r2SCAN+rVV10 gives K$_{5}$S$_{6}$Ti$_{2}$ (space group C2/c, monoclinic) a calculated band gap of 1.20 eV.